DFT results

crystal & symmetry & case & measured & method & remark & surface energy [J/m²] \\
\hline
Zn3BeS4 & R3m & (11-20) surface & - & DFT-r2SCAN & - & 0.49 \\
Nb$_{12}$Li$_{11}$O$_{36}$ & P1 & (0 0 1)-oriented surface & - & DFT-r2SCAN & perhaps lowered by a distortion & 1.04 \\
chalcopyrite BeSnAs2 & I-42d & (213) surface & - & DFT-r2SCAN & may be polar & 0.96 \\
MoNb & Fd-3m & (1 1 1)-oriented surface & - & DFT-r2SCAN & - & 2.96 \\
ZrMnO$_{3}$ & R3c & (10-14)-oriented surface & - & DFT-r2SCAN & may be polar & 1.49 \\
CrV$_{8}$ & I4/mmm & (1 0 1)-oriented surface & - & DFT-r2SCAN & - & 2.61 \\
NbTi$_{3}$C$_{4}$ & Cmmm & (2 0 1)-oriented surface & - & DFT-r2SCAN & - & 1.63 \\
Al$_{20}$YGd$_{11}$O$_{48}$ & F222 & (0 1 0)-oriented surface & - & DFT-r2SCAN & may be polar & 2.11 \\
Lu$_{11}$Y$_{12}$TaO$_{48}$ & P1 & (0 0 1)-oriented surface & - & DFT-r2SCAN & - & 1.07 \\
PdNa$_{6}$Si$_{2}$ & R-3m & (0001)-oriented surface & - & DFT-r2SCAN & - & 0.32 \\
LiNbO3-type ZnSnO3 & R3c & (0001) surface & - & DFT-r2SCAN & may be polar & 1.56 \\
RuTi$_{8}$La$_{7}$Sb$_{8}$O$_{48}$ & P312 & (10-11)-oriented surface & - & DFT-r2SCAN & may be polar & 0.88 \\
MgCu$_{2}$SiSe$_{3}$S & Cm & (0 1 0)-oriented surface & - & DFT-r2SCAN & - & 0.60 \\
ZrCu$_{4}$Te$_{4}$ & I-42m & (1 0 5)-oriented surface & - & DFT-r2SCAN & - & 0.48 \\
bcc vanadium metal & - & (3 2 1)-oriented surface & V (bcc, Im-3m): mean surface energy 2.5 J/m² & DFT-PBEsol & - & 2.94 \\
Zn$_{4}$RbAs$_{3}$ & P4/mmm & (0 0 1)-oriented surface & - & DFT-r2SCAN & - & 0.28 \\